Computed values

- NbS2H (R3m): r2SCAN+D3(BJ) formation energy -1.05 eV per atom